Simulation summary

PBEsol run on KC2N2I in C2/m, neutral K vacancy, 24-atom cell, from the pure elements finished: formation energy E_f = 5.0 eV
HSE06 run on triclinic HfH2Se2 in P-1, No. 2, neutral Se vacancy, simulation box of 35 atoms (remark: doubtful) finished: calculated largest eigenvalue gap in the neighborhood of the Fermi level = 1.894 eV, total spin magnetic moment of the cell = 0.500 μ_B, maximum site-projected spin moment = 0.052 μ_B
PBEsol run on NbW2Mo4 in Fmmm finished: bulk modulus B_0 = 277 GPa
HSE06 run on tetragonal nickel zirconium germanide (Ni2ZrGe2) in I4/mmm, No. 139 finished: N(E) within ~0.2 eV of E_F = 0.373 states/eV per atom
HSE12s run on trigonal Ba-Pd-Sn compound Ba2PdSn6(10-10) in P-3m1, No. 164, slab thickness = 17.8 Å (remark: doubtful: it includes the strain energy of another functional's geometry) finished: specific surface energy = 0.4 J/m^2
HSE06 run on tetragonal Y-Sc-Cu compound YScCu2(110) in P4/mmm, No. 123, slab thickness = 9.4 Å finished: calculated E_g = 0.0 eV
GW (G₀W₀@HSE06) run on double perovskite Sr2AlTaO6 in Fm-3m finished: calculated largest eigenvalue gap in the neighborhood of the Fermi level = 5.919 eV, calculated HOMO-LUMO gap = 5.919 eV
HSE06 run on orthorhombic ordered Sr1.5Ca0.5ScAg4Ge3 in Fmm2, No. 42 finished: calculated E_g = 0.0 eV
r²SCAN run on Ca3Zn2Si4 in C2/m, (010) surface, 8.2 Å film finished: work function φ = 3.5 eV
PBEsol run on monoclinic Ca-Pt-Ga compound Ca3Pt2Ga9 in C2/m, No. 12 finished: N(E) within ~0.4 eV of E_F = 0.324 states/eV per atom
TASK run on Ge2STe in P21/m, (100) surface, 5.8 Å film (remark: doubtful: the cell's symmetry or starting geometry may have kept it from a lower structure) finished: electron affinity = 2.8 eV
PBEsol run on CaPtP in P-6m2, (11-20) surface, 22.1 Å film finished: specific surface energy = 1.3 J/m^2
PET-OMat-S (machine-learned potential) run on orthorhombic calcium cobalt copper oxide (Ca2CoCuO4) in Cmmm, No. 65 finished: bulk modulus B_0 = 112 GPa
BLYP run on Co-Pt-Al compound Co3Pt2Al, (110)-oriented slab, t_film ≈ 8 Å, surface ∥ parent {110}_tet, Cu replacing the outermost Al finished: net magnetic moment μ = 0.9 μB per atom
AK13 run on monoclinic tantalum vanadium oxide (Ta2VO6) in C2/m, No. 12 finished: maximum site-projected spin moment = 2.770 μ_B
MS1 run on orthorhombic Co-Ir-Cu-Al compound CoIr2Cu3Al3 in Fmm2, No. 42 finished: calculated E_g = 0.0 eV
optB86b-vdW run on cubic perovskite BaNbO3 in Pm-3m, No. 221, substitutional Ti on the Nb site, 25% Ti substitution finished: N(E) within ~0.4 eV of E_F = 0.260 states/eV per atom
PBEsol run on monoclinic Y-Mg-Zn-Ga compound Y3MgZnGa in Cm, No. 8 finished: bulk modulus B_0 = 60 GPa
HISS run on MgPtAl5 in P4/mmm finished: N(E) within ~0.4 eV of E_F = 0.270 states/eV per atom
PBEsol run on hexagonal hafnium gold zinc carbide (Hf4AuZnC2) in P-6m2, No. 187, neutral Zn antisite on the Hf site (site 1 of 2), vs. pure elements, 32 atoms/cell finished: formation energy E_f = 2.8 eV
PET-OMAD-S (machine-learned potential) run on In2SbBi in I-42d, (110) surface, 7.0 Å film finished: specific surface energy = 0.4 J/m^2
r²SCAN run on hexagonal Nb-W-Co compound NbWCo6 in P-6m2, No. 187, substitutional Pd on the Co site (site 1 of 2), substitution level 1/18 (remark: doubtful: it includes the strain energy of another functional's geometry) finished: ΔE_sub = -0.6 eV
HISS run on tetragonal U-Fe-Sn compound U2Fe2Sn in P4/mbm, No. 127 (remark: doubtful: the average over energy may be far from the value at the Fermi level itself, and can even change the other way) finished: N(E) within ~0.4 eV of E_F = 0.496 states/eV per atom
PET-OMat-S (machine-learned potential) run on cubic Ti-Mn-Co compound TiMn3Co4 in Im-3m, No. 229 finished: E_form = -0.2 eV atom⁻¹